At the learned potential, on a structure that it relaxed and DFT didn't level, the (100) face of MgFe2O4 in No. 227 shows an E_ads(Cl) from an ML potential on its own relaxed geometry without DFT relaxation of -0.02 eV.